Calculations on BeSiF6 in Imm2 with r²SCAN yield a volume of 11.3 Å³ per atom.

Calculations on LaSbTe in Pnma with r²SCAN yield a volume of 31.8 Å³ per atom.